Compound, Case, Method, Remark, Fermi contact contribution to the ⁶³Cu hyperfine coupling [MHz]
beta-gallium oxide, "Cu-on-Ga substitution, charge +1, spin 3/2, on the Ga site with 6 O at a mean 2.00 Å, about Cs symmetry, nucleus: Cu with 6 O at 1.94 to 2.03 Å, part of the defect and with the most spin", HSE06, "transition-metal guests' couplings missed their lab check; much of the isotropic part may be the PAW potential's error; the orbital term is left out, and may be large", -208
low quartz (silica), "interstitial Cu atom next to a N-on-O substitution, charge +2, spin 1, about C1 symmetry, nucleus: Cu with 1 N at 1.85 Å and 2 O at 1.91 to 2.21 Å, part of the defect, 1.85 Å from the atom with the most spin", DD-PBE0 on HSE06 geometries, "transition-metal guests' couplings missed their lab check; much of the isotropic part may be the PAW potential's error; the orbital term is left out, and may be large", 167